Q: What does HISS give for barite-type TlO₄Cl?
A: The calculated smallest direct gap is 7.098 eV.